GeSiO4 (F-43m)
functional: PET-OMat-S (machine-learned potential)
remark: without LO-TO splitting
top optical phonon: 1129 cm-1